Computed values

We ran phonons alone in r²SCAN, at 300 K on tetragonal Sc$_5$PS$_4$ in No. 87 (spin-orbit: if heavy) and found that its phonon-limited electrical resistivity at room temperature (r2SCAN, including any spin-orbit correction) is 23.81 micro-ohm cm and its electron λ$_{mfp}$ (300 K, r2SCAN, any SOC correction applied) is 4.7 nm.
When orthorhombic Hf$_2$Ta$_2$O$_9$ in No. 28 is calculated with r2SCAN, the volume per atom is 13.9 Å3/atom.
We ran r2SCAN on rhombohedral LiZnSCl in No. 160 and found that its magnetic moment is 0.00 μ_B/atom.
When the (10$\bar{1}$7) surface of rhombohedral BaPt$_2$Cu in No. 166 is calculated with r2SCAN, the E$_{vac}$ − E$_F$ is 2.39 eV.